- anatase titanium(IV) oxide (#141), Al$_{\mathrm{Ti}}$–V$_{\mathrm{O}}$ pair, charge +2, spin 1/2, about C1 symmetry, nucleus: Ti with 6 O at 1.86 to 2.05 Å, 2.05 Å from the atom with the most spin: r2SCAN on HSE06 geometries (remark: the defect's images may have set the spin's place; in a test radical the isotropic part was over 25% off the all-electron value) isotropic HFCC of titanium-47 5.32 MHz, axial component of the ⁴⁷Ti hyperfine tensor, (A∥ − a$_{iso}$)/2 -0.25 MHz